Calculated properties

Task: estimate the transition-state theory on r2SCAN+rVV10 result for tetrakis(dimethylamido)hafnium adsorbed on a full inhibitor layer of butyl(dimethylamino)dimethylsilane (bound by SiMe2(nBu)(NMe2) + H* → SiC6H15* + C2H7N; 2.1 per nm²) on amorphous SiO2 with 4.1 OH per nm² (1.45 nm² cell) (remark: not checked against measurements; one patch of a glass that a learned potential made; the slab has a lower form; with estimated vibrations).
Answer: Arrhenius activation energy of molecular desorption (250 °C) 0.72 eV, log10 of the prefactor of molecular desorption in s⁻¹ (250 °C) 19.1, log10 of the rate constant of molecular desorption in s⁻¹ (150 °C) 10.5 and log10 of the rate constant of molecular desorption in s⁻¹ (250 °C) 12.2

Q: What does transition-state theory on r2SCAN+rVV10 give for bis(tert-butylimido)bis(dimethylamido)molybdenum adsorbed on a full inhibitor layer of trimethoxy(propyl)silane (bound by Si(nPr)(OMe)3 → SiC5H13O2* + CH2O* + ½ H2; 2.0 per nm²), less one molecule per cell, on clean Mo(110) (A = 1.54 nm² per cell) (remark: not checked against measurements; it binds more strongly between the inhibitors; rates may be too high at low temperature; with estimated vibrations)?
A: The Arrhenius activation energy of molecular desorption (250 °C) is 1.12 eV, the log10 of the prefactor of molecular desorption in s⁻¹ (250 °C) is 19.7, the log10 of the rate constant of molecular desorption in s⁻¹ (150 °C) is 6.4, the log10 of the rate constant of molecular desorption in s⁻¹ (250 °C) is 8.9 and the log10 of the rate constant of molecular desorption in s⁻¹ (350 °C) is 10.7.

Task: estimate the transition-state theory on HSE06-D3(BJ)//r2SCAN+rVV10 result for MoO2Cl2 adsorbed on a full inhibitor layer of butylphosphonic acid (bound by BuPO3H2 + OH* → PC4H10O3* + H2O; 3.3 per nm²) on non-crystalline HfO₂ with 6.7 surface OH groups per square nanometer (A = 1.19 nm² per cell) (remark: not checked against measurements; one patch of a glass that a learned potential made; the reference layer relaxed to a lower form; with estimated vibrations).
Answer: Arrhenius activation energy of molecular desorption (400 °C) 0.73 eV, log10 of the rate constant of molecular desorption in s⁻¹ (250 °C) 10.7 and log10 of the rate constant of molecular desorption in s⁻¹ (400 °C) 12.3

Task: estimate the transition-state theory on optB88-vdW//r2SCAN+rVV10 result for bis(ethylcyclopentadienyl)ruthenium adsorbed on a full inhibitor layer of iodoethane (bound by EtI → C2H4* + I* + ½ H2; 2.5 per nm²) on clean Ru(0001) (A = 1.57 nm² per cell) (remark: not checked against measurements; with estimated vibrations).
Answer: Arrhenius activation energy of molecular desorption (250 °C) 0.94 eV, log10 of the rate constant of molecular desorption in s⁻¹ (150 °C) 7.0, log10 of the rate constant of molecular desorption in s⁻¹ (250 °C) 9.2 and log10 of the rate constant of molecular desorption in s⁻¹ (350 °C) 10.6

Q: What does transition-state theory on rev-vdW-DF2//r2SCAN+rVV10 give for H2 adsorbed on amorphous Al2O3 with 7.2 OH per nm², carrying the product of Mo(cht)(CO)3 → Mo(cht)(CO)2* + CO (A = 1.11 nm² per cell) (remark: not checked against measurements; one patch of a glass that a learned potential made; the slab has a lower form)?
A: The Arrhenius activation energy of molecular desorption (250 °C) is 0.03 eV, the log10 of the rate constant of molecular desorption in s⁻¹ (150 °C) is 12.9, the log10 of the rate constant of molecular desorption in s⁻¹ (250 °C) is 13.0, the log10 of the rate constant of molecular desorption in s⁻¹ (350 °C) is 13.0 and the log10 of the rate constant of molecular desorption in s⁻¹ (450 °C) is 13.0.

Q: What does transition-state theory on optB88-vdW//r2SCAN+rVV10 give for SiH2I2 adsorbed on a full inhibitor layer of (dimethylamino)trimethylsilane (bound by SiMe3(NMe2) → SiC5H14N* + ½ H2; 2.0 per nm²), less one molecule per cell, on clean W(110) (A = 1.48 nm² per cell) (remark: not checked against measurements; with estimated vibrations)?
A: The Arrhenius activation energy of molecular desorption (400 °C) is 3.06 eV, the log10 of the rate constant of molecular desorption in s⁻¹ (250 °C) is -12.2, the log10 of the rate constant of molecular desorption in s⁻¹ (400 °C) is -5.6 and the log10 of the rate constant of molecular desorption in s⁻¹ (550 °C) is -1.5.

Task: estimate the transition-state theory on r2SCAN+rVV10 result for MoCl5 adsorbed on a full inhibitor layer of pivalic acid (bound by tBuCOOH → C5H9O2* + ½ H2; 3.9 per nm²) on clean TiN(100) surface (A = 1.78 nm² per cell) (remark: not checked against measurements; each molecule is taken to wait as the bound ion; the adsorbed precursor is ionized, so this holds only at about one per cell; the reference layer relaxed to a lower form; with estimated vibrations).
Answer: Arrhenius activation energy of molecular desorption (400 °C) 1.48 eV, log10 of the prefactor of molecular desorption in s⁻¹ (400 °C) 16.8, log10 of the rate constant of molecular desorption in s⁻¹ (250 °C) 2.5, log10 of the rate constant of molecular desorption in s⁻¹ (400 °C) 5.7 and log10 of the rate constant of molecular desorption in s⁻¹ (550 °C) 7.7

Q: What does transition-state theory on r2SCAN+rVV10 give for trimethylaluminium adsorbed on a full inhibitor layer of butanethiol (bound by BuSH → C4H9S* + ½ H2; 6.1 per nm²), less one molecule per cell, on clean Cu(111) (A = 1.48 nm² per cell) (remark: not checked against measurements; with estimated vibrations)?
A: The Arrhenius activation energy of molecular desorption (250 °C) is 0.52 eV, the log10 of the prefactor of molecular desorption in s⁻¹ (250 °C) is 17.4, the log10 of the rate constant of molecular desorption in s⁻¹ (150 °C) is 11.2 and the log10 of the rate constant of molecular desorption in s⁻¹ (250 °C) is 12.4.

Task: estimate the transition-state theory on HSE06-D3(BJ)//r2SCAN+rVV10 result for aniline adsorbed on Si(100)-(2×1) with one Si–OH and one Si–H per dimer and all Si–OH sites along the same edge of the row (A = 1.18 nm² per cell) (remark: not checked against measurements).
Answer: Arrhenius activation energy of molecular desorption (250 °C) 0.73 eV, log10 of the rate constant of molecular desorption in s⁻¹ (150 °C) 9.1, log10 of the rate constant of molecular desorption in s⁻¹ (250 °C) 10.7, log10 of the rate constant of molecular desorption in s⁻¹ (350 °C) 11.9 and log10 of the rate constant of molecular desorption in s⁻¹ (450 °C) 12.7

Q: What does transition-state theory on HSE06-D3(BJ)//r2SCAN+rVV10 give for (2,4-dimethylpentadienyl)(ethylcyclopentadienyl)ruthenium adsorbed on non-crystalline Ta₂O₅ with 4.7 surface OH groups per square nanometer (A = 1.27 nm² per cell) (remark: not checked against measurements; one patch of a glass that a learned potential made; the slab has a lower form)?
A: The Arrhenius activation energy of molecular desorption (250 °C) is 1.56 eV, the log10 of the rate constant of molecular desorption in s⁻¹ (150 °C) is 0.2, the log10 of the rate constant of molecular desorption in s⁻¹ (250 °C) is 3.7, the log10 of the rate constant of molecular desorption in s⁻¹ (350 °C) is 6.1 and the log10 of the rate constant of molecular desorption in s⁻¹ (450 °C) is 7.8.

Q: What does transition-state theory on ωB97M-V//r2SCAN+rVV10 give for (diethylamino)trimethylsilane adsorbed on NH₂/NH-terminated amorphous Si₃N₄ (4.3 NH₂/nm², 4.3 NH/nm²) (A = 1.16 nm² per cell) (remark: not checked against measurements; one patch of a glass that a learned potential made; the slab has a lower form)?
A: The Arrhenius activation energy of molecular desorption (250 °C) is 0.80 eV, the log10 of the rate constant of molecular desorption in s⁻¹ (150 °C) is 8.5, the log10 of the rate constant of molecular desorption in s⁻¹ (250 °C) is 10.4, the log10 of the rate constant of molecular desorption in s⁻¹ (350 °C) is 11.6 and the log10 of the rate constant of molecular desorption in s⁻¹ (450 °C) is 12.4.

Q: What does transition-state theory on rev-vdW-DF2//r2SCAN+rVV10 give for MoO2Cl2 adsorbed on a full inhibitor layer of butanethiol (bound by BuSH + OH* → C4H9S* + H2O; 4.1 per nm²), less one molecule per cell, on Mo native oxide, modeled as a-MoO₃ with 4.1 OH/nm² (A = 1.46 nm² per cell) (remark: not checked against measurements; one patch of a glass that a learned potential made; with estimated vibrations)?
A: The Arrhenius activation energy of molecular desorption (400 °C) is 0.74 eV, the log10 of the rate constant of molecular desorption in s⁻¹ (250 °C) is 9.9, the log10 of the rate constant of molecular desorption in s⁻¹ (400 °C) is 11.5 and the log10 of the rate constant of molecular desorption in s⁻¹ (550 °C) is 12.5.

Task: estimate the transition-state theory on rev-vdW-DF2//r2SCAN+rVV10 result for bis(ethylcyclopentadienyl)ruthenium adsorbed on a full inhibitor layer of (dimethylamino)trimethylsilane (bound by SiMe3(NMe2) + H* → SiC3H9* + C2H7N; 2.5 per nm²), less one molecule per cell, on OH-terminated disordered RuO₂ layer on Ru(0001) at 3.8 OH/nm², modelling native ruthenium oxide (A = 1.57 nm² per cell) (remark: not checked against measurements; its electronic state is in doubt; one patch of a glass that a learned potential made; with estimated vibrations).
Answer: Arrhenius activation energy of molecular desorption (250 °C) 0.65 eV, log10 of the rate constant of molecular desorption in s⁻¹ (150 °C) 10.5, log10 of the rate constant of molecular desorption in s⁻¹ (250 °C) 12.0 and log10 of the rate constant of molecular desorption in s⁻¹ (350 °C) 13.0

Q: What does transition-state theory on r2SCAN+rVV10 give for MoCl5 adsorbed on a full inhibitor layer of bis(dimethylamino)dimethylsilane (bound by SiMe2(NMe2)2 + H* → SiC4H12N* + C2H7N; 2.3 per nm²), less one molecule per cell, on hydroxylated (-111) surface of monoclinic ZrO₂, with 4.5 bridging OH groups per nm² (A = 1.33 nm² per cell) (remark: not checked against measurements; with estimated vibrations)?
A: The Arrhenius activation energy of molecular desorption (400 °C) is 3.46 eV, the log10 of the prefactor of molecular desorption in s⁻¹ (400 °C) is 17.8, the log10 of the rate constant of molecular desorption in s⁻¹ (250 °C) is -15.6, the log10 of the rate constant of molecular desorption in s⁻¹ (400 °C) is -8.2 and the log10 of the rate constant of molecular desorption in s⁻¹ (550 °C) is -3.5.